Computed values

When SnSb₄Se₇ (space group P2₁/m) is calculated with r²SCAN+rVV10, the theoretical widest band gap in the vicinity of the Fermi level is 0.443 eV and the theoretical E_LUMO − E_HOMO is 0.443 eV.
When Ba₂GeBi₂(010) (space group C2/m) (film thickness 9.2 Å) is calculated with PBEsol (remark: doubtful: the gap is so narrow that the bands may be crossed or inverted), the theoretical direct band gap is 0.166 eV.
When SrZn2F6 (space group P-31m) is calculated with PBEsol, the bulk modulus B0 is 73 GPa.
We ran r²SCAN+rVV10 on Pb substituting for Cd in chalcopyrite CdGeAs2 (space group I-42d) (1 in 8) and found that its substitution energy is 1.48 eV.